Formula; Space group; Method; Result
AlSe; P63mc; r2SCAN+rVV10; mean Bader effective charge Q_B of Se -1.49 e
elpasolite Cs2KCuF6; -; r2SCAN; "mean Bader effective charge Q_B of Cs 0.92 e; mean Bader effective charge Q_B of K 0.89 e; mean Bader effective charge Q_B of Cu 1.75 e; mean Bader effective charge Q_B of F -0.75 e"
pyrite-type RuO2; -; r2SCAN; "mean Bader effective charge Q_B of Ru 1.84 e; mean Bader effective charge Q_B of O -0.92 e"
MgNiRuSn; F-43m; r2SCAN; "mean Bader effective charge Q_B of Mg 1.60 e; mean Bader effective charge Q_B of Ni -0.56 e; mean Bader effective charge Q_B of Ru -1.24 e; mean Bader effective charge Q_B of Sn 0.20 e"